Calculated properties

## Ni$_2$VTi$_3$ (space group Pmma)
r2SCAN meta-GGA results
d ln M/d ln V: 2.26
inverse volume compressibility: 147 GPa

## Cu$_3$ZrGe$_2$ (space group C2/m)
r2SCAN meta-GGA results
electron occupation of the 4p subshell per germanium atom: 3.3
germanium 4p band centre (filled states only, Fermi level at zero): -3.91 eV

## Na$_2$InCO$_7$P (space group P2$_1$/m)
r2SCAN meta-GGA results
average Bader volume of Na: 8.9 Å^3
average Bader volume of In: 11.9 Å^3
average Bader volume of C: 3.5 Å^3
average Bader volume of P: 2.8 Å^3
average Bader volume of O: 16.8 Å^3

## SrPdO(PO4) (space group C2/c)
r2SCAN meta-GGA results
unscreened plasma frequency: 1.72 eV
r.m.s. Fermi speed: 2.17 ×10⁵ m/s
electrical resistivity times electron MFP: 48.5 ×10⁻¹⁶ Ω m²
minimum plasma frequency: 0.30 eV
maximum plasma energy ħω_p: 2.93 eV
resistivity–mean free path product along the best axis: 18.2 ×10⁻¹⁶ Ω m²

## MoNi2Pt (space group Pnma)
r2SCAN meta-GGA results
average Bader volume of Mo: 12.5 Å^3
average Bader volume of Ni: 10.7 Å^3
average Bader volume of Pt: 17.4 Å^3

## Na$_2$NiZrP$_4$O$_{14}$ (space group P1)
r²SCAN+U shifted to the HSE06 gap results
index of refraction at 589 nm for light polarized 48° from the c-axis: 1.66
589 nm refractive index along an indicatrix axis inclined at 42° to a: 1.68
refractive index n at 16° from [010] (λ = 589 nm): 1.69

## C$_{12}$H$_{12}$Br$_4$O$_2$ (space group C2/c)
r²SCAN+rVV10 results
modulus of rigidity: 3.7 GPa
Young's modulus (Y): 10.1 GPa
Poisson's ratio: 0.36
theoretical density: 2.38 g/cc
inverse volume compressibility: 12.1 GPa
universal elastic anisotropy index: 11

## AuCoSc$_4$ (space group C2/c)
r2SCAN meta-GGA results
average Bader volume of Sc: 13.9 Å^3
average Bader volume of Co: 25.6 Å^3
average Bader volume of Au: 40.5 Å^3

## AlCoTa$_4$ (space group P4/mcc)
r2SCAN meta-GGA results
cell volume per atom: 16.4 Å³/atom

## Al$_2$Ga$_2$Mg (space group C2/c)
r2SCAN meta-GGA results
cell volume per atom: 17.8 Å³/atom

## NbInF$_6$ (space group R$\bar{3}$m)
r2SCAN meta-GGA results
V$_{zz}$(In): 1.53 ×10²¹ V/m²
indium electric field gradient (EFG) asymmetry parameter: 0.00
magnitude of the In quadrupole coupling constant: 28.6 MHz
highest In NQR frequency: 4.76 MHz
V$_{zz}$(Nb): -1.64 ×10²¹ V/m²
niobium electric field gradient (EFG) asymmetry parameter: 0.00

## Ti4AgGa5 (space group P4/mmm)
r2SCAN meta-GGA results
absorptive part of the interband relative permittivity at 3 eV: 16
absorptive part of the interband relative permittivity at 5 eV: 12

## LaMgAu2Zn2 (space group P-3m1)
r2SCAN meta-GGA results
d$_{NN}$(Au–Zn): 2.60 Å
d$_{NN}$(Mg–Zn): 2.92 Å
d$_{NN}$(La–Au): 3.30 Å

## SnPbCl$_4$ (space group P2$_1$/c)
r²SCAN+rVV10 results
energy separation between the two highest valence bands: 0.34 eV

## NiKAsF$_6$ (space group P3)
r²SCAN+U shifted to the HSE06 gap results
real part of the refractive index at 589 nm with the electric field perpendicular to c: 1.58
index of refraction for c-polarized light (589 nm): 1.51

## C$_{13}$H$_8$I$_2$O (space group Ccc2)
r²SCAN+rVV10 results
E above hull: 224 meV per atom
E$_{coh}$: 5.19 eV per atom
theoretical density: 2.43 g/cc
formation energy with SOC: 0.008 eV per atom

## BiRh$_4$Sc$_3$ (space group R$\bar{3}$m)
r2SCAN meta-GGA results
λ at the reflectance dip: 400 nm
reflectance at the dip: 37 %

## NbNi6Al (space group P-6m2)
r2SCAN meta-GGA results
elastic stiffness constant C$_{11}$: 360 GPa
elastic stiffness constant C$_{12}$: 164 GPa
elastic stiffness constant C$_{13}$: 126 GPa
elastic stiffness constant C$_{33}$: 407 GPa
elastic stiffness constant C$_{44}$: 65.2 GPa

## shandite Sn$_2$Ni$_3$S$_2$
r2SCAN meta-GGA results
unscreened plasma frequency: 3.28 eV
r.m.s. Fermi speed: 4.08 ×10⁵ m/s
electrical resistivity times electron MFP: 20.6 ×10⁻¹⁶ Ω m²
minimum plasma frequency: 2.30 eV
maximum plasma energy ħω_p: 3.67 eV
resistivity–mean free path product along the best axis: 17.1 ×10⁻¹⁶ Ω m²

## SrFe$_2$P$_4$O$_{14}$ (space group P$\bar{1}$)
r²SCAN+U shifted to the HSE06 gap results
direct-transition absorption onset at α = 1 × 10⁴ cm⁻¹: 4.09 eV
computed onset–gap separation (E$_{onset}$ − E$_{gap}$): 0.16 eV
direct-transition absorption onset at α = 10 × 10⁴ cm⁻¹: 4.17 eV
absorption coefficient at 589 nm from direct transitions: 0.00 per μm
photovoltaic efficiency limit of a 0.5 μm film from direct optical transitions: 0.0 %

## HfSi2 (space group P6222)
r2SCAN meta-GGA results
λ at the reflectance dip: 660 nm
reflectance at the dip: 50 %

## Ba2ZnSbP (space group P21/m)
r²SCAN+rVV10 results
elastic stiffness constant C$_{44}$: 27.2 GPa
elastic stiffness constant C$_{55}$: 13.0 GPa
elastic stiffness constant C$_{66}$: 17.6 GPa
elastic stiffness constant C$_{15}$: 3.9 GPa
elastic stiffness constant C$_{25}$: -2.0 GPa
elastic stiffness constant C$_{35}$: 3.2 GPa

## ZnCoMn (space group I4mm)
r2SCAN meta-GGA results
modulus of rigidity: 73.1 GPa
Young's modulus (Y): 185 GPa
Poisson's ratio: 0.26
theoretical density: 7.92 g/cc
inverse volume compressibility: 130 GPa
universal elastic anisotropy index: 2.7

## Na₅CoO₂Te (space group P4/mmm)
r2SCAN meta-GGA results
m* of holes parallel to the (001) plane: 24 m_e

## InAuP$_2$ (space group C2/m)
r2SCAN meta-GGA results
nearest-neighbour P–P distance: 2.22 Å
d$_{NN}$(Au–P): 2.43 Å
d$_{NN}$(In–P): 2.85 Å

## AgSF (space group P-1)
r2SCAN meta-GGA results
nearest-neighbour S–S distance: 1.94 Å
d$_{NN}$(Ag–F): 2.22 Å

## SnIn$_4$Se$_4$ (space group Pa$\bar{3}$)
r²SCAN+rVV10 results
modulus of rigidity: 15.8 GPa
Young's modulus (Y): 40.3 GPa
Poisson's ratio: 0.28
theoretical density: 5.70 g/cc
inverse volume compressibility: 30.0 GPa
universal elastic anisotropy index: 0.52

## AlNiCu$_2$ (space group Pmmn)
r2SCAN meta-GGA results
unscreened plasma frequency: 6.69 eV
r.m.s. Fermi speed: 7.46 ×10⁵ m/s
electrical resistivity times electron MFP: 8.41 ×10⁻¹⁶ Ω m²
minimum plasma frequency: 5.99 eV
maximum plasma energy ħω_p: 7.51 eV
resistivity–mean free path product along the best axis: 6.77 ×10⁻¹⁶ Ω m²

## CuAsF$_7$ (space group Imma)
r2SCAN meta-GGA results
CBM effective mass: 9.50 m_e

## MgCuP$_2$O$_7$ (space group P$\bar{1}$)
r2SCAN meta-GGA results
elastic stiffness constant C$_{24}$: 21.8 GPa
elastic stiffness constant C$_{25}$: -3.1 GPa
elastic stiffness constant C$_{26}$: 17.0 GPa
elastic stiffness constant C$_{34}$: 16.0 GPa
elastic stiffness constant C$_{35}$: -21.0 GPa
elastic stiffness constant C$_{36}$: 1.8 GPa

## Mn$_2$YbAs$_2$ (space group P$\bar{3}$m1)
r2SCAN meta-GGA results
Yb 5d PDOS at E$_F$ (states/eV/Yb atom): 0.14
Yb 4f PDOS at E$_F$ (states/eV/Yb atom): 0.28
Mn 3d PDOS at E$_F$ (states/eV/Mn atom): 0.14
As 4s PDOS at E$_F$ (states/eV/As atom): 0.001
As 4p PDOS at E$_F$ (states/eV/As atom): 0.030

## CeS$_3$ (space group Cmcm)
r²SCAN+rVV10 results
ΔE$_f$: -1.56 eV per atom